amorphous TaTiPbOx (Ta:Ti:Pb = 46:31:23) by r²SCAN+rVV10 (remark: a learned potential made the glass; this method failed its lab check; its conductivities tend to be low) -> Allen–Feldman κ at 100 K 0.315 W/(m·K), Allen–Feldman κ at 150 K 0.431 W/(m·K), Allen–Feldman κ at 200 K 0.516 W/(m·K), Allen–Feldman κ at 250 K 0.578 W/(m·K), Allen–Feldman κ at 400 K 0.682 W/(m·K), Allen–Feldman κ at 500 K 0.716 W/(m·K)